Computed values

| Compound | Space group | Method | Remark | Net moment [μB per atom] | lab value |
|---|---|---|---|---|---|
| orthorhombic gadolinium osmium carbide Gd3OsC4 | Immm, No. 71 | r²SCAN | - | 2.7 | - |
| Zr2Pd2In | P42/mnm | r²SCAN | - | 0.0 | - |
| cubic Na4Tl9Bi3 intermetallic | Pm-3m, No. 221 | r²SCAN | - | 0.0 | - |
| rhombohedral lanthanum silver arsenide La3Ag3As4 | R-3m, No. 166 | r²SCAN+rVV10 | - | 0.0 | - |
| La4Sb3O4 | Amm2 | r²SCAN+rVV10 | - | 0.0 | - |
| cubic neptunium hafnium carbide NpHfC2 | Fm-3m, No. 225 | r²SCAN+rVV10 | - | 0.5 | - |
| tetragonal KIF4 | I4/mcm, No. 140 | r²SCAN+rVV10 | - | 0.0 | - |
| monoclinic Ir2SbAsTe2 | P2_1, No. 4 | r²SCAN+rVV10 | - | 0.0 | - |
| cubic ScCrTcRu intermetallic | F-43m, No. 216 | r²SCAN | - | 0.0 | - |
| cubic Ta3Os intermetallic | Pm-3n, No. 223 | r²SCAN | - | 0.0 | - |
| rhombohedral cobalt ruthenium chloride CoRuCl6 | R-3, No. 148 | r²SCAN+U | - | 0.0 | - |
| orthorhombic cerium molybdenum silicide CeMoSi | Pmmn, No. 59 | r²SCAN | - | 0.5 | - |
| trigonal Ni2P2O7 | P-31m, No. 162 | r²SCAN+U | - | 0.0 | - |
| Fe3GeO6 | C2 | r²SCAN+U | - | 0.9 | - |
| tetragonal thulium manganese germanide TmMn4Ge2 | P4_2/mnm, No. 136 | r²SCAN | 4f moments left out | 0.0 | - |
| CaFe2O4-type NaV2O4 | - | r²SCANh | - | 0.4 | - |
| Mg3Ag2H2 | I4/mmm | r²SCAN | - | 0.0 | - |
| cubic Ba2CaSeO6 | Fm-3m, No. 225 | GGA-PBE | - | 0.0 | - |
| tetragonal LaMnGa3 intermetallic | I-4m2, No. 119 | r²SCAN | - | 0.8 | - |
| rhombohedral SrZr(BO3)2 | R-3, No. 148 | GGA-PBE | - | 0.0 | - |
| MgHfF6 | R-3 | r²SCAN | - | 0.0 | - |
| RhBe3 | P63/mmc | GGA-PBE | - | 0.0 | - |
| monoclinic Bi2AlTe2BrCl4 | C2/c, No. 15 | r²SCAN+D4 | - | 0.0 | - |
| tetragonal lithium holmium fluoride LiHoF4 | P4/nbm, No. 125 | r²SCAN+rVV10 | 4f moments left out | 0.0 | LiHoF4 (scheelite, I41/a): saturation moment per atom 1.16 μB (4.2 K) |
| monoclinic K2FeO(PO4) | P2_1, No. 4 | r²SCAN+U | - | 0.0 | - |
| tetragonal rubidium magnesium iodide Rb2MgI4 | I4/mmm, No. 139 | HSEsol | - | 0.0 | - |
| trigonal sodium osmium fluoride Na2OsF6 | P-31m, No. 162 | r²SCAN+rVV10 | - | 0.2 | - |
| cubic sodium chloride NaCl3 | Pm-3n, No. 223 | r²SCAN | - | 0.0 | - |
| TiNbMo | P-3m1 | r²SCAN | - | 0.0 | - |
| monoclinic sodium silver bismuth oxide Na2AgBiO4 | P2/m, No. 10 | r²SCAN | - | 0.0 | - |
| hexagonal scandium nickel germanide ScNi2Ge | P6_3/mmc, No. 194 | r²SCAN | - | 0.0 | - |
| tetragonal Rb2CrCl4F2 | I4/mmm, No. 139 | r²SCAN+rVV10 | - | 0.0 | - |